DFT results

wurtzite Al0.83Sc0.17N with Y on 2.08% of the cation sites, stress-free, one quasi-random Al39Sc8YN48 cell, uniform polarization reversal through the layered hexagonal structure by PBEsol → ½ΔP on switching, c-axis component 121.4 μC/cm2
an isolated pair of neutral H and Re atoms, lowest electronic state found, relative to the separate atoms by scalar-relativistic LDA (remark: not checked against measurements; lacks spin-orbit coupling, which matters here) → interaction potential at an internuclear distance of 1 Å 6.799 eV, interaction potential at an internuclear distance of 1.1 Å 2.712 eV, interaction potential at an internuclear distance of 1.2 Å 0.164 eV, interaction potential at an internuclear distance of 1.3 Å -1.383 eV, interaction potential at an internuclear distance of 1.4 Å -2.265 eV
amorphous In-Zn-O with In:Zn = 1:1, O atom (bonded to 1 In and 3 Zn; 2.80 Å from the defect) at interstitial H (charge -1; as a hydroxyl; nearest metals Zn at 2.3 Å, In at 2.5 Å, In at 2.6 Å, In at 2.8 Å and In at 2.8 Å) by r2SCAN (remark: not checked against measurements; a learned potential made the glass; metals trap two of the electrons, and in HSE06 such forms are almost never as stable as charge +1; includes a lasting rearrangement of the glass; without the cell's charged background, about 0.2 eV higher per unit of positive charge; with the core hole its sign may differ) → O 1s XPS binding energy shift (initial-state approximation) referenced to the mean of all O sites in the defect-free film 0.04 eV, O 1s BE shift (initial state only, same atom, defective minus pristine) -0.18 eV
clean cubic TaN(100) in a distorted geometry, I atom (in H2ISi; bonded to Si, and to Ta of the surface) of reacted SiH2I2 (split into H2ISi (on Ta) and I (on Ta)), adsorption density 0.65 nm⁻² by r²SCAN on r²SCAN+rVV10 geometries (remark: the thin slab distorts; the surface is metastable, as it has a lower form; other products may be lower) → net Bader charge of the iodine atom in the ground state -0.51 e, Bader charge on I in the core-hole state, including the charge of the hole 0.02 e, adsorbate Bader electron gain in the core-hole state (overstates charge transfer) 0.54
bulk solid HfBr4, molecular crystal, space group Pa-3, 8 formula units per primitive cell, hypothetical packing copied from the Ti analogue by rev-vdW-DF2 (remark: the real compound may be bridged, and far less volatile) → density ρ 4.460 g/cm^3, lattice constant 11.405 Å, lowest zone-center optical phonon frequency 21 cm⁻¹
SiO2(101) (α-cristobalite, single SiOH: 4.9 nm⁻²), C atom (in C3H7O2Si; bonded to H and 2 O) of the adsorbed product of the step O-SiMe2(NMe2)* + HCOOH → O-SiMe2(O2CH)* + HNMe2 (earlier: SiMe2(NMe2)2 binds at O-H and loses NMe2 as HNMe2), adsorption density 0.61 nm⁻² by PBEsol ΔSCF on r²SCAN+rVV10 geometries (remark: not checked against measurements; the product may have lower forms; less sure, as electrons probably drifted into a level that the hole pulls down) → C 1s XPS chemical shift with respect to C bound to H and 2 O in gas-phase HCOOH -0.28 eV
isolated system of one neutral silver atom and one neutral indium atom, lowest unrestricted SCF solution located by scalar-relativistic r²SCAN → spin-squared expectation value ⟨S²⟩ at 0.35 Å 6.03, spin-squared expectation value ⟨S²⟩ at 0.4 Å 2.01, spin-squared expectation value ⟨S²⟩ at 0.45 Å 0.00, spin-squared expectation value ⟨S²⟩ at 0.5 Å 12.01, spin-squared expectation value ⟨S²⟩ at 0.6 Å 1.02, spin-squared expectation value ⟨S²⟩ at 0.7 Å 2.01
Co(CH3CH(CH3)NCHCNCH(CH3)CH3)(iPr-dad) adsorbed on Co/Si-terminated CoSi(100), iPr-dad: 1,4-diisopropyl-1,4-diazabutadiene by rev-vdW-DF2 → adsorbate net charge from Bader charge analysis -1.91 e, adsorption-induced work function change at a coverage of one adsorbate per 1.56 nm² -1.34 eV, wavenumber of the stiffest harmonic adsorbate mode 3049 cm⁻¹
gas-phase dissociative electron attachment e⁻ + nPrSH → CH3CH2CHSH⁻ + H, parent molecule: 1-propanethiol by PBE0-D3(BJ)//ωB97X-D3(BJ) (remark: not checked against measurements) → Eth (thermochemical, 0 K) 3.31 eV
nickel monoaluminide (Pm-3m), C-C pair (C off-centre on a vacant Ni site), CsCl-type, 108-site supercell, C–C distance 1.39 Å, lattice-site separation 2.86 Å, 2 shared host neighbors, one C coordinated by 1 Ni and 4 Al, the other by 4 Al by RPBE on rescaled r²SCAN geometries (remark: not checked against measurements; the lone C has another site of nearly the same energy; may include binding to the vacancy beside C) → binding energy Eb (positive values indicate an attractive interaction) 1.400 eV
polar Pca2₁ phase of HfO2 with 6.25 cat.% Ba and 6.25 cat.% Mo, fully relaxed (zero stress), one Hf28Ba2Mo2O64 SQS realization, single ferroelectric domain, Voigt axes 1 ∥ long lattice vector and 3 ∥ P counted from fluorite by r²SCAN+rVV10 (remark: not checked against measurements; uncertain, as one strain is very soft) → piezoelectric strain constant d33 -4.0 pm/V, piezoelectric strain constant d31 -13.0 pm/V, piezoelectric strain constant d32 -0.4 pm/V, piezoelectric strain constant d15 -4.2 pm/V, piezoelectric strain constant d24 8.7 pm/V
amorphous InGaZnO4 of low density (4.75 g/cm³), O atom (bonded to 1 In, 1 Ga and 2 Zn at 1.90 to 2.48 Å), defect-free, quenched sample 2 by HSE06 on r²SCAN geometries (remark: such values missed their lab check; a learned potential made the glass) → ¹⁷O quadrupole coupling C_Q (eQV_zz/h) 3.08 MHz